Calculated properties

Crystal & Symmetry & Case & Method & Result \\
\hline
Cd2SeTe & P3m1 & at 2 GPa & GW (G₀W₀@PBE) & calculated smallest valence-to-conduction band gap at the same k-point 0.957 eV \\
BaGaGeH & P3m1 & - & r2SCAN & isotropic shear modulus μ (Hill approximation) 38.84 GPa; polycrystalline Young's modulus (Hill) 92.19 GPa; single-crystal elastic constant C11 121.8 GPa; single-crystal elastic constant C12 23.79 GPa; single-crystal elastic constant C13 24.12 GPa \\